AlNb2C (R-3m, rhombohedral), +3% (0001) biaxial strain, out-of-plane dimension fixed
functional: DFT (r2SCAN)
lowest Γ-point phonon frequency excluding acoustic modes (imaginary reported as negative): 153.6 1/cm

Ga2AlNP2 (I-4m2), +3% uniaxial strain along [001]
functional: DFT (r2SCAN)
lowest Γ-point phonon frequency excluding acoustic modes (imaginary reported as negative): 120.0 1/cm
direction-averaged lattice contribution to the thermal conductivity at 300 K: 26.55 W/m·K
lattice contribution to the thermal conductivity normal to the c axis at 300 K: 28.74 W/m·K
orientation-averaged phonon thermal conductivity at 300 K for isotopically pure material: 27.25 W/m·K